First-principles data

compound, symmetry, case, method, result
double perovskite La2MgGeO6, -, -, r²SCAN, largest electro-optic tensor element rij 0.00 pm/V; largest EO figure of merit n³r 0.00 pm/V; maximum electro-optic figure of merit n³r/ε (ε along the field) 0.00 pm/V
Gd3CuSiS7, "P63, #173", temperature: 600 K, r²SCAN, cubic-to-harmonic force ratio in percent at classical thermal displacements 23; percentage contribution of four-phonon processes to the scattering of heat-carrying phonons 10; wave-like tunneling share of κL in percent 19
RbScO2, "R-3m, #166", hole transport, HSE06 + SOC, thermoelectric power (TEP) at 600 K with doping of 1e+18 per cubic centimetre 839 μV K⁻¹; thermoelectric power (TEP) at 600 K with doping of 1e+19 per cubic centimetre 641 μV K⁻¹; thermoelectric power (TEP) at 600 K with doping of 1e+20 per cubic centimetre 443 μV K⁻¹; thermoelectric power (TEP) at 600 K with doping of 1e+21 per cubic centimetre 247 μV K⁻¹
TlYS2, "R-3m, #166", -, r2SCAN + SOC, S_undoped(900 K) with DOS scattering 888 μV K⁻¹